GGA-PBE predicts that WTa2Si6 [C222] has a formation energy of -0.40 eV per atom.

RPBE gives a sheet of Hf2N2ClBr (remark: doubtful) an electron affinity of 4.41 eV.